Calculated properties

r2SCAN+U gives a (010) slab of Cr7(PO4)6 in P-1 (outermost layer O (out of CrO3), subsurface CrO2 (out of CrO3) and P, from the bulk band edges) an ionization potential of 4.72 eV.
DFT-HSE06 predicts that a (100) slab of AgTeO2(NO3) in Pbcn (outermost layer O, subsurface O and AgTeON, from the bulk band edges) has an ionization potential of 7.63 eV.
r2SCAN+rVV10 gives a (100) slab of Sr3AlSb3 in Cmce (outermost layer 2 Sr, subsurface 2 Sb, from the bulk band edges) an ionization potential of 3.76 eV.
r2SCAN+rVV10 predicts that a (010) slab of Sb3AsS6 in Pmc21 (outermost layer S, subsurface As, S, S and Sb, from the bulk band edges) has an ionization potential of 6.46 eV.
DFT-HSE06 predicts that a (101) slab of LiLa2HO3 in Immm (outermost layer a half-occupied layer of LiO, subsurface O, from the bulk band edges) has an ionization potential of 5.13 eV.
DFT-HSE06 predicts that a (100) slab of LaYV2O8 in I-4m2 (outermost layer 2 O, subsurface LaYV2O4, from the bulk band edges) has an ionization potential of 8.49 eV.
DFT-r2SCAN gives a (110) slab of Cu2CdSiTe2S2 in C2 (outermost layer a half-occupied layer of Cd, subsurface Te, from the bulk band edges) an ionization potential of 4.67 eV.
DFT-HSE06 predicts that a (100) slab of La2CuSbS5 in Ima2 (outermost layer a half-occupied layer of S, subsurface LaSbS, from the bulk band edges) has an ionization potential of 6.08 eV.
DFT-HSE06 predicts that a (100) slab of NiCoCr4S8 in F-43m (outermost layer Cr2S4, subsurface Co, Cr2S4 and Ni, from the bulk band edges) has an ionization potential of 6.80 eV.
DFT-HSE06 gives a (001) slab of inverse spinel Zn2SnO4 in P4122 (outermost layer a half-occupied layer of Zn, subsurface ZnSnO4, from the bulk band edges) an ionization potential of 7.35 eV. Experimentally, Zn2SnO4 (Fd-3m) has an ionisation energy of 7.94 eV.
DFT-HSE06 predicts that a (011) slab of YMgInTe3 in Cmcm (outermost layer Mg, subsurface Te, from the bulk band edges) has an ionization potential of 4.81 eV.
DFT-HSE06 gives a (21-30) slab of wurtzite CdS (outermost layer CdS, subsurface CdS, from the bulk band edges) an ionization potential of 6.68 eV. Experimentally, CdS (P63mc) has an ionisation energy of 7.21 eV.
DFT-r2SCAN gives a (001) slab of MgSiAsP in Cc (outermost layer a half-occupied layer of MgSi, subsurface AsP, from the bulk band edges) an ionization potential of 4.89 eV.
r2SCAN+U gives a (01-12) slab of CoPtF6 in R-3 (outermost layer F, subsurface 2 F, from the bulk band edges) an ionization potential of 8.60 eV.
DFT-r2SCAN gives a (010) slab of Na2CrO4·4H2O in P21/c (outermost layer OH, subsurface H, from the bulk band edges) an ionization potential of 7.32 eV.
DFT-r2SCAN gives the (11-20) surface of Zn4InGaO7 in P63/mmc (ending in Zn4InGaO7 over Zn4InGaO7, from the bulk band edges) an ionization potential of 6.08 eV.